optB88-vdW//rev-vdW-DF2 run on the reaction Rh(C2H4)2(acac)* → Rh(C2H4)2* + acac* on Rh(111) precovered with 1.3 acac per nm², 1.57 nm² cell, acac: acetylacetonate (remark: the same calculation in rev-vdW-DF2 missed its lab check on clean surfaces' barriers) finished: E_TS − E_IS, with the adsorbed reactant as initial state = 0.55 eV, coverage-induced shift of the transition-state energy from its clean-surface value, both relative to the gas phase = 0.17 eV
r2SCAN+rVV10//rev-vdW-DF2 run on reaction MoCp(CO)2(NO)* → MoCp(CO)2* + NO* on Mo(110) precovered with 6.8 O per nm², 1.75 nm² cell (remark: the same calculation in rev-vdW-DF2 missed its lab check on clean surfaces' barriers; an adsorbed state may be short-lived; only an estimate, as no saddle converged) finished: E_TS − E_IS, with the adsorbed reactant as initial state = 0.91 eV
r2SCAN+rVV10//rev-vdW-DF2 run on the reaction Ir(EtCp)(chd)* → Ir(chd)* + (EtCp)* on Ir(211) precovered with 5.5 H per nm², 1.82 nm² cell, chd: 1,3-cyclohexadiene (remark: the same calculation in rev-vdW-DF2 missed its lab check on clean surfaces' barriers; an adsorbate's ring lies on the surface, and has nearly left its metal) finished: E_TS − E_IS, with the adsorbed reactant as initial state = 0.18 eV
r2SCAN+rVV10//rev-vdW-DF2 run on conversion of adsorbed Ru(acac)2(CO)2 into adsorbed Ru(acac)2(CO) plus adsorbed CO on Ru(0001) covered beforehand with 7.5 O per nm², 1.59 nm² cell, acac: acetylacetonate (remark: the same calculation in rev-vdW-DF2 missed its lab check on clean surfaces' barriers) finished: E_TS − E_IS, with the adsorbed reactant as initial state = 0.43 eV, coverage-induced shift of the transition-state energy from its clean-surface value, both relative to the gas phase = 1.21 eV